{"formula": "Al3Sc", "sg": "Pm-3m", "case": "Ti substituting for Al (Ti(Al))", "xc": "r2SCAN", "Bader charge on Ti [e]": 0.69, "local magnetic moment on Ti [Bohr magnetons]": 1.28, "relaxation volume [Å³]": 6.1, "minimum Ti-Al distance [Å]": 2.85, "minimum Ti-Sc distance [Å]": 2.93}
{"formula": "aqueous [SbCl3(OH)]⁻", "case": "seesaw, singlet", "xc": "ωB97M-V/SMD//B3LYP-D4 with no outer waters", "IAO net charge q(Sb) [e]": 1.34, "average intrinsic atomic orbital (IAO) charge per Cl ligand [e]": -0.60, "OH ligand charge (IAO) [e]": -0.53, "most positive IAO partial charge among the hydrogen atoms [e]": 0.391}
{"formula": "O vacancy near the Al2O3/Ga-terminated GaAs(001) interface", "case": "2.5 Å into the amorphous Al2O3 from interface 1, the upper cation-terminated (001) face of GaAs against Al2O3, total charge +1, reaction: H in the O vacancy → the vacancy + H on a nearby anion", "xc": "r²SCAN + transition-state theory with a kT/h prefactor", "remark": "one path at one site in one model; may include a change elsewhere in the stack; not checked against measurements", "decadic logarithm of the forward rate constant in 1/s, corrected for zero-point energy, at 125 °C": -11.3, "decadic logarithm of the forward rate constant in 1/s, corrected for zero-point energy, at 400 °C": -1.2}
{"formula": "Hf0.5Zr0.5O2:Ga (Pca2₁, 6.25% cation-site substitution, 1.56% of O sites vacant for charge balance)", "case": "(001) film at -1% biaxial strain, one quasi-random Hf15Zr15Ga2O63 cell, single domain, axis 1 the long one and 3 along the polarization as counted from fluorite", "xc": "r²SCAN+rVV10", "remark": "not checked against measurements", "e33 [C m⁻²]": -0.86, "e31 [C m⁻²]": -0.92, "e32 [C m⁻²]": -1.56, "e15 [C m⁻²]": -0.07, "e24 [C m⁻²]": 0.93}
{"formula": "surface reaction cyclo[CH2CH2CHCHCH2CHCHCH](ads) → cyclo[CH2CHCHCHCH2CHCHCH](ads) + H(ads) on Rh(111)", "xc": "harmonic transition-state theory on rev-vdW-DF2", "remark": "this method missed its lab check on barriers", "log10 k_fwd (s⁻¹) at 200 °C": 9.9, "log10 k_fwd (s⁻¹) at 300 °C": 10.5, "log10 k_fwd (s⁻¹) at 400 °C": 10.9, "log10 of the reverse rate constant in s⁻¹ at 300 °C, per site at unit coverages": 5.9}
{"formula": "InAs", "case": "P substituting for In (P(In)), with the pure elements as reservoirs", "xc": "r²SCAN+rVV10 with HSE06 band edges", "remark": "not checked against measurements", "ΔH_f (E_F = E_VBM + E_g/2) [eV]": 1.94, "equilibrium charge state for a mid-gap Fermi level [e]": 2}
{"formula": "Gd-Nb co-doped m-ZrO2 (P21/c), 6.25 cat% Gd and 6.25 cat% Nb", "case": "stress-free, one quasi-random Zr28Gd2Nb2O64 cell", "xc": "r2SCAN", "remark": "not checked against measurements", "energy relative to the polar orthorhombic Pca2_1 phase [meV per formula unit]": -40.3}
{"formula": "fragmentation of adsorbed SiH3CH2CHCH2 into CH2CHCH2 and SiH3 adspecies on Si-terminated CoSi2(111)", "xc": "RPBE//rev-vdW-DF2", "E_a,app (from the gas-phase reactant) [eV]": 1.66}